DFT results

[AM05] trigonal Hf3TiCN3 (space group P3m1, No. 156): N(E) within ~0.2 eV of EF = 0.277 states/eV per atom
[PET-OMat-S (machine-learned potential)] Ba2Ga4TeSe7 (space group Pm): aggregate shear-wave velocity VS = 1.666 km s⁻¹, Debye temperature from elastic wave velocities = 175.2 K
[PET-OMat-S (machine-learned potential)] rhombohedral Li4CuBr5 (space group R3m, No. 160): G_VRH = 8.02 GPa, aggregate Young's modulus Y (VRH) = 21.53 GPa, single-crystal elastic constant C11 = 37.18 GPa, single-crystal elastic constant C12 = 18.22 GPa, single-crystal elastic constant C13 = 14.45 GPa, single-crystal elastic constant C33 = 37.34 GPa
[mTASK] rhombohedral Cu2Ge3S2Se3 (space group R3m, No. 160), under 0.5 GPa: computed E_gap = 0.00 eV
[PBEsol] rhombohedral CdZn3S3Se (space group R3m, No. 160): Debye temperature from elastic wave velocities = 288.0 K
[r2SCAN+D3(BJ)] trigonal ZrNb3S8 (space group P-3m1, No. 164) (remark: without LO-TO splitting): ω_max(Γ) = 388 cm-1
[PET-OMAD-S (machine-learned potential)] MgTaPt2 (space group Pmm2): lowest Γ-point phonon frequency excluding acoustic modes (imaginary reported as negative) = 76.03 cm-1
[HSE06] Fr2NbSeI5 (space group I4mm): crystallographic density Dx = 5.067 g/cc, mean nearest-neighbour (NN) spacing = 3.016 Å, a = 8.279 Å, c = 11.98 Å, avg. 1NN shell distance (I site) = 2.853 Å